Calculated properties

compound  case  theory  r_min(Li–Ge), charge state q = +1 [angstrom]  magnitude of the Li displacement from its lattice site for defect charge +1 [angstrom]  r_min(Li–Ge), charge state q = 0 [angstrom]  magnitude of the Li displacement from its lattice site for defect charge 0 [angstrom]  r_min(Li–Ge), charge state q = -1 [angstrom]  magnitude of the Li displacement from its lattice site for defect charge -1 [angstrom]
zincblende GeSi  lithium on the silicon site  DD-RSH-CAM  2.43  0.91  2.42  0.39  2.31  0.26